DFT results

- Mg2Ru5GaP2 [P4/mbm]: r2SCAN meta-GGA bulk modulus B 190 GPa
- MoCrB [Pnma]: r2SCAN meta-GGA bulk modulus B 312 GPa
- TiNi5Si [P4/mmm]: r2SCAN meta-GGA bulk modulus B 201 GPa
- C4H6CdClN2O4P [P-1]: r2SCAN+rVV10 bulk modulus B 28 GPa
- MgPdF6 [R-3]: r2SCAN meta-GGA bulk modulus B 39 GPa
- Nb4Co2N [Fd-3m]: r2SCAN meta-GGA bulk modulus B 231 GPa
- Ti2NbGa3 [Cmmm]: r2SCAN meta-GGA bulk modulus B 139 GPa
- SrHfSi2O7 [P2_1/c]: r2SCAN meta-GGA bulk modulus B 111 GPa
- Y2NiPtAl4 [Amm2]: r2SCAN meta-GGA bulk modulus B 100 GPa
- BaSb2P [C2/m]: r2SCAN+rVV10 bulk modulus B 37 GPa
- Ca2P [Fm-3m]: r2SCAN+rVV10 bulk modulus B 50 GPa
- La3Zn8 [Immm]: r2SCAN meta-GGA bulk modulus B 65 GPa